First-principles data

| Formula | Space group | Theory | Result |
|---|---|---|---|
| Pt3Mg5 | Cmmm, #65 | PET-MAD-S 1.6 (machine-learned potential) | shear modulus (VRH average) 34.68 GPa; Young's modulus (Voigt–Reuss–Hill average) 92.02 GPa; VRH Poisson's ratio 0.327; longitudinal sound velocity vl (polycrystalline) 3.891 km/s; transverse elastic wave velocity in the polycrystal 1.974 km/s; Debye temperature ΘD from the average sound velocity 258.8 K |
| AlFeKH6 | P312, #149 | DFT-PBEsol | shear modulus (VRH average) 21.80 GPa; Young's modulus (Voigt–Reuss–Hill average) 56.88 GPa; second-order elastic constant C11 122.2 GPa; second-order elastic constant C12 41.81 GPa; second-order elastic constant C13 16.70 GPa |